First-principles data

formula  space group  functional  remark  E_mix (ref. BeTi and RuTi, both Pm-3m) [meV/atom]
Be3 Ru1 Ti4  Im-3m, no. 229  WC  doubtful: it includes the strain energy of another functional's geometry  43.05